Simulation summary

r2SCAN+D3(BJ) run on Pt3STe5 (R3) finished: energy of formation = -0.41 eV/atom
MS2 run on Hf2SnSSe5 (P3m1) (remark: doubtful: it includes the strain energy of another functional's geometry) finished: energy of formation = -1.10 eV/atom
r²SCAN run on Zr6CB5 (P4/mmm) finished: energy of formation = -0.54 eV/atom
GGA-PBEsol run on SrYAl2Ga2 (Imm2) finished: energy of formation = -0.45 eV/atom
GGA-PBEsol run on Cu3SbTe4 (I-42m) finished: energy of formation = -0.01 eV/atom
AM05 run on ZrRu3Si2 (P6/mmm) finished: energy of formation = -0.58 eV/atom
optB88-vdW run on Y2LiSb4 (P-4m2) finished: energy of formation = -0.72 eV/atom
HSE run on InNbO3 (P4mm) finished: energy of formation = -2.12 eV/atom
r²SCAN run on ordered Ti0.5Zr0.5In0.5Ga0.5 (P4mm) finished: energy of formation = -0.44 eV/atom
DFT-LDA run on YScF6 (Fm-3m) finished: energy of formation = -4.23 eV/atom
vdW-DF3-opt1 run on K2HfF4BrCl (Cm) finished: energy of formation = -3.07 eV/atom
HSE run on Zn3Al2 (I4/mmm) (remark: doubtful: it includes the strain energy of another functional's geometry) finished: energy of formation = 0.05 eV/atom
GGA-PBEsol run on PbSi3CGe3 (Pmm2) finished: energy of formation = 0.29 eV/atom
GGA-PBEsol run on La4S4TeSe (C2/m) finished: energy of formation = -2.01 eV/atom
MS-B86bl run on BaSrAu2 (P4/mmm) finished: energy of formation = -0.67 eV/atom
SCAN+rVV10 run on HfSe5 (Cmcm) finished: energy of formation = -0.73 eV/atom